Computed values

Task: estimate the LAK on r2SCAN geometries result for an O atom (bonded to 2 In and 2 Zn; 3.94 Å from the defect) at interstitial H (charge -1; as a hydroxyl; nearest metals Zn at 2.4 Å, Zn at 2.5 Å, Ga at 2.5 Å, Zn at 2.8 Å and In at 3.1 Å) in amorphous In-Ga-Zn oxide (In:Ga:Zn = 1:3:2) (remark: such values missed their lab check; a learned potential made the glass; metals trap two of the electrons, and in HSE06 such forms are almost never as stable as charge +1; includes a lasting rearrangement of the glass; the sign means little, as η is near 1).
Answer: nuclear quadrupole coupling constant C_Q of ¹⁷O -2.31 MHz

Task: estimate the scalar-relativistic PBE0 result for an isolated pair of neutral Ca and Re atoms (lowest electronic state found, classical scattering by the repulsive part of the potential, by centre-of-mass energy) (remark: not checked against measurements).
Answer: momentum-transport cross section for collisions at 100 eV 4.15 Å², momentum-transport cross section for collisions at 300 eV 2.64 Å², momentum-transport cross section for collisions at 1000 eV 1.47 Å² and momentum-transport cross section for collisions at 3000 eV 0.771 Å²

Q: What does r²SCAN give for HfO2:(Y,Nb) in the polar Pca2₁ phase, on 6.25% and 6.25% of cation sites respectively ((001) film, 0% epitaxial strain, one Hf28Y2Nb2O64 SQS supercell) (remark: not checked against measurements)?
A: The calculated energy band gap (counting any defect levels) is 3.55 eV.

Task: estimate the DD-r2SCAN result for a vacancy of Si next to interstitial O in diamond cubic Si in Fd-3m (net spin 0 μB at charge 0 and 1 μB at charge -1).
Answer: (0/1-) level relative to the valence band maximum 0.80 eV and (0/1-) level's depth below the conduction band minimum 0.34 eV

Task: estimate the B3LYP-D4/C-PCM result for the intermediate in the aqueous cleavage of the Ge-O bond of GeH2(GeH3)-OH (a cluster model of germanium) by H2O2 (keeping its O-O bond) (3 further explicit waters, etchant at 1 mol/L, associative path; at this point: adduct).
Answer: distance between the central Ge and the leaving O 1.998 Å

Q: What does r²SCAN give for interstitial O in amorphous In-Ga-Zn oxide (In:Ga:Zn = 1:3:6) (charge -1, with O bonded to Ga at 1.96 Å, Zn at 2.00 Å, Ga at 2.13 Å) (remark: a learned potential made the glass; a lower form of another sort isn't counted; the holes would rather be in the valence band)?
A: The Bader charge q_Bader of that O is -1.00 e.

Task: estimate the r²SCAN result for the complex formed by an O monovacancy and Si on the Hf site (V_O–Si_Hf) in zircon-type hafnium(IV) silicate (charge +2, Cs symmetry, local vibrational mode: the 5th highest of 5, mostly of atoms other than the defect's Si, in a phonon gap) (remark: its lab check passed, but had no case like this; may lie within the host's longitudinal optical band).
Answer: harmonic frequency ω 700 cm^-1 and harmonic vibrational frequency with silicon-30 substituted for the defect's silicon-28 atom 699 cm^-1

Q: What does transition-state theory on optB88-vdW//r2SCAN+rVV10 give for (cyclopentadienyl)tris(dimethylamido)hafnium adsorbed on a full inhibitor layer of ethanol (bound by EtOH → C2H5O* + ½ H2; 5.7 per nm²), less one molecule per cell, on bare ruthenium(0001) (lateral cell area: 1.57 nm²) (remark: not checked against measurements; with estimated vibrations)?
A: The log10 k_des (k_des in s⁻¹) for desorption of the intact molecule at 150 °C is 10.2, the log10 k_des (k_des in s⁻¹) for desorption of the intact molecule at 250 °C is 11.9 and the log10 k_des (k_des in s⁻¹) for desorption of the intact molecule at 350 °C is 13.1.

Task: estimate the r²SCAN result for Mg at the Si position (Mg_Si) in tantalum disilicide in P6222 (remark: not checked against measurements).
Answer: dissolution energy of Mg with elemental bulk Mg and Si as reference states 1.25 eV

Q: What does r²SCAN give for F on S's site in zinc-blende CdS in F-43m?
A: The closest fluorine–cadmium distance, charge state +1 is 2.37 Å and the off-center distance of the F dopant, charge state +1 is 0.48 Å.

Task: estimate the ωB97X-D3(BJ) result for an intermediate species in the vapor-phase ligand exchange of Rh(CH2CHCH2)3 with Al(CH3)2Cl producing Rh(CH2CHCH2)2Cl and Al(CH2CHCH2)(CH3)2 (singlet state, old and new bonds both present).
Answer: entropy change from the isolated reactants at 298 K and 1 bar -190.1 J/(mol K) and Hirshfeld partial charge summed over the first reactant's atoms 0.24 e

Task: estimate the r²SCAN result for the hcp Ru(0001) / D022 Al3Ta(112) junction (layers listed bottom to top, 13:3 commensurate supercell, up to 2% strain, close-packed directions misaligned by 21° between successive crystals) (remark: this method missed its lab check; an idealized interface).
Answer: W_ad of the Ru/Al3Ta interface with Ru below 4.13 J/m2

Task: estimate the r²SCAN result for an In atom (bonded to 6 O; 3.64 Å from the defect) at an O vacancy holding one H (charge -1; as H on metal; the missing O was bonded to 1 In and 2 Ga; nearest metals Ga at 1.8 Å, In at 2.1 Å, Ga at 2.7 Å, In at 3.2 Å and Zn at 3.3 Å) in amorphous indium gallium zinc oxide with an atomic ratio of In:Ga:Zn = 2:1:1 (remark: such values missed their lab check, which had only other elements; a learned potential made the glass; it may ionize in a larger cell; metals trap two of the electrons, and in HSE06 such forms are almost never as stable as charge +1; includes a lasting rearrangement of the glass).
Answer: ¹¹⁵In NMR quadrupolar coupling parameter C_Q 79 MHz and EFG tensor asymmetry 0.82

Task: estimate the G₀W₀@r2SCAN + r2SCAN relaxation energies result for an interstitial Co atom (Co_i) in wurtzite beryllium monoxide in P63mc (remark: a lower state may be missing; less sure for a partly filled d or f shell; the host's gap may be too narrow; not converged with the cell's size; not checked against measurements).
Answer: (0/1-) level relative to the valence band maximum 8.08 eV

Task: estimate the r2SCAN+rVV10 result for WF6 adsorbed on OH-terminated amorphous SiO2 (4.1 OH nm⁻²) (adsorbed without dissociation, 0.69/nm²) (remark: one small patch, and a learned potential made the glass; the surface is metastable, as it has a lower form; at best metastable, as a reacted form is lower in r2SCAN+rVV10).
Answer: minimum non-bonding separation of adsorbate F from surface H 2.20 Å and largest change in W-F bond length on adsorption 0.029 Å

Task: estimate the r2SCAN ΔSCF on HSE06 geometries result for a Si atom (bonded to 4 O at 1.61 to 1.63 Å; 4.7 Å into the amorphous SiO2 from the interface) in a stack of SiO2/Ge(001) stack (remark: atoms' shifts narrowly missed their lab check; one small model of the interface; the frozen core made Si's shifts 12% too large in test molecules).
Answer: core-level shift (CLS) of Si 2p from its mean binding energy at interior sites of the amorphous SiO2 0.24 eV

Q: What does r2SCAN+rVV10 give for polar orthorhombic (Pca21) HfO2 with Si on 6.25% of the cation sites ((111) film under +2% biaxial strain, one quasirandom Hf30Si2O64 supercell, lowest of the unconstrained polarization-reversal paths found, 32 f.u. reversed) (remark: the polar phase is strongly distorted)?
A: The cell volume per cation at the saddle point is 33.66 Å³ and the calculated energy band gap (at the transition state) is 4.90 eV.

Q: What does LDA give for polar orthorhombic (Pca21) ZrO2 (single-domain (111) epitaxial film at -3% in-plane biaxial strain, 1 ∥ long axis, 3 ∥ polarization defined relative to the fluorite phase) (remark: not checked against measurements)?
A: The piezoelectric tensor component e33 is -2.99 C/m², the piezoelectric tensor component e31 is -0.93 C/m², the piezoelectric tensor component e32 is -2.18 C/m², the piezoelectric tensor component e15 is -0.10 C/m² and the piezoelectric tensor component e24 is 0.82 C/m².

Task: estimate the harmonic transition-state theory on optB88-vdW//rev-vdW-DF2 result for the step Si2H6* + Cl* → SiH3SiH2* + HCl* on the Ni-terminated δ-Ni2Si(100) surface (axis setting b < a < c) (remark: the same calculation in rev-vdW-DF2 missed its lab check on barriers).
Answer: log10 of the forward reaction rate per site in s⁻¹ at unit coverages and 200 °C 0.2, log10 of the forward reaction rate per site in s⁻¹ at unit coverages and 300 °C 2.5 and log10 of the forward reaction rate per site in s⁻¹ at unit coverages and 400 °C 4.1

Task: estimate the HSE result for a Ga dangling bond back-bonded to three As atoms near the HfO2/GaAs(110) interface (1.0 Å into the GaAs from interface 2, the lower (110) face of GaAs against HfO2, total charge +1, reaction: Ga-H + H in a bond of the channel → bare Ga + H2) (remark: one path at one site in one model; the bonds that change differ from those named; not checked against measurements).
Answer: ΔE‡ (forward) 1.08 eV, reverse energy barrier 0.73 eV and energy of the final state relative to the initial state 0.35 eV

Task: estimate the rev-vdW-DF2 result for solid Ti2(C4H11N)4(NtBu)2Cl4 (C4H11N has SMILES CC(C)(C)N) (molecular solid, space group: P21/c, formula units per primitive cell: 2).
Answer: average titanium–chlorine bond length 2.567 Å, average titanium–nitrogen bond length 2.075 Å, min. intermol. H-H dist. 2.06 Å, minimum intermolecular Cl–H distance 2.71 Å and minimum intermolecular C–H distance 2.80 Å

Q: What does r2SCAN-D4//ωB97X-D3(BJ) give for the reactant complex of the gas-phase abstraction Ru(dmbd)(CO)3 + H → Ru(CH3C(CH2)C(CH2)CH2)(CO)3 + H2 (doublet; dmbd: 2,3-dimethylbutadiene) (remark: not checked against measurements)?
A: The enthalpy relative to the separated reactants at 298 K is -84.9 kJ mol⁻¹.

Q: What does a mean-field microkinetic model on RPBE//rev-vdW-DF2 (worse than guessing on published processes) give for thermal ALD of NiSi on Ni/Si-terminated NiSi(111) using NiCl2 and then Si3H8 (doses: 10 Pa for 2 s then 100 Pa for 10 s, with 5 s purges) (remark: this model missed its lab check; growth from the precursor alone may be false; some by-products' volatility is assumed; self-limited growth; the amount may depend on the film's assumed reach)?
A: The net number of Ni atoms deposited per unit area per cycle at 400 °C is 9.4 atoms/nm² and the net number of Si atoms deposited per unit area per cycle at 400 °C is 9.1 atoms/nm².

Q: What does PBEsol at r2SCAN's lattice give for the complex formed by an interstitial H atom and an O monovacancy (H_i–V_O) in zircon-type ZrSiO4 (C1 geometry, q = -1)?
A: The defect bond length d_H-Zr (shortest) is 1.966 Å.

Task: estimate the detailed balance with unit sticking on rev-vdW-DF2 result for adsorbed CH3I on the Si-terminated (011) surface of MnP-type RhSi (axis convention b < a < c) (remark: this method missed its lab check on binding energies).
Answer: base-10 logarithm of the desorption rate constant in s⁻¹ at 200 °C 8.3, base-10 logarithm of the desorption rate constant in s⁻¹ at 300 °C 9.4 and base-10 logarithm of the desorption rate constant in s⁻¹ at 400 °C 10.1

Task: estimate the LDA result for Hf0.5Zr0.5O2:(Al,Ta) in the polar Pca2₁ phase, on 6.25% and 6.25% of cation sites respectively (σ = 0, Hf14Zr14Al2Ta2O64 SQS (one configuration), homogeneous P reversal through Pbcm, O anions traversing the metal planes) (remark: the same calculation in r2SCAN+rVV10 missed its lab check; real films switch at far lower fields).
Answer: intrinsic switching field from the maximum slope of the energy path, forward 15.1 MV/cm and intrinsic E_c from the steepest slope of the path (backward) 15.5 MV/cm

Task: estimate the transition-state theory on HSE06-D3(BJ)//r2SCAN+rVV10 result for the reaction OH* + MeSH → SMe* + H2O (MeSH = methanethiol) on amorphous HfO2 surface with an OH density of 6.7 nm⁻² (cell footprint 1.19 nm², gas pressure set to 10 Pa) (remark: r2SCAN+rVV10 missed its lab check on sticking probabilities; an unconfirmed saddle; one patch of a glass that a learned potential made; the saddle may be that of another motion; with estimated vibrations).
Answer: E_a(from adsorbed state, 250 °C) in the Arrhenius rate law 0.42 eV, common logarithm of the forward reaction rate coefficient (per second, from the adsorbed state) at 250 °C 9.4 and log10 of the reactive sticking coefficient at 250 °C -0.9

Task: estimate the DD-PBE0 on HSE06 geometries result for F on N's site next to a vacancy of Ga in wurtzite GaN in P63mc (charge +1, spin 1, about Cs symmetry, nucleus: N with 3 Ga at 1.92 to 1.93 Å, with the most spin, mean of 2 alike) (remark: the ground state is unsure).
Answer: isotropic part of the nitrogen-14 hyperfine tensor 16.4 MHz, axial part b of the ¹⁴N hyperfine interaction (A∥ = a_iso + 2b) 18.2 MHz, quadrupolar coupling constant C_Q for nitrogen-14 3.87 MHz and site spin magnetisation (Voronoi-cell integration) 0.797 electrons

Task: estimate the rev-vdW-DF2 result for *CH2OH → *CHOH + *H on the Si/Ti-terminated Ti5Si3(0001) facet (remark: the program warned about an electronic state; the barrier may be too low, as DFT didn't follow the whole path).
Answer: d(C–H) at the transition state for the bond being cleaved 1.99 Å, magnitude of the imaginary vibrational wavenumber at the saddle point, slab kept rigid 373 cm^-1, net Bader charge on the adsorbate in the activated complex -1.20 e and ZPE difference between transition state and initial state -0.18 eV

Q: What does HSE give for Sn replacing Ga, plus added H, near the interface of an amorphous HfO2 layer on amorphous InGaZnO4 (depth in a-InGaZnO4 = 6.2 Å, relative to interface 1) (remark: one site in one model)?
A: The net spin moment, q = +1 is 1 μ_B and the Hirshfeld spin on the main spin-bearing atom, Sn, q = +1 is 0.32 μ_B.

Task: estimate the r2SCAN + spin-orbit coupling result for atokite (Pd3Sn) (r2SCAN-relaxed structure).
Answer: Fermi velocity averaged over the Fermi surface 4.32 ×10⁵ m/s

Q: What does r2SCAN ΔSCF give for an O atom (bonded to 4 Hf at 2.09 to 2.58 Å; 2.4 Å from the defect's centre; 4.0 Å into the amorphous HfO2 from the electrode's outer plane) at an O vacancy (4.5 Å into the amorphous HfO2 from the electrode's outer plane) in a stack of amorphous HfO2/amorphous SiO2 stack sandwiched between TiN(001) electrodes with 1.7 additional oxygen atoms/nm² (remark: atoms' shifts narrowly missed their lab check; one small model of the interface; a lower structure may be missing)?
A: The ΔE_B(O 1s) relative to the same atom in the defect-free system is -0.07 eV.